Simulation summary

[SOGGA] C2 Si1 Ti1 [R3m], under uniaxial strain of +1% in the [0001] direction, other dimensions fixed: calculated band gap = 1.2 eV
[B3LYP+SOC] F6 Hg1 Pt1 [R-3]: calculated band gap = 3.9 eV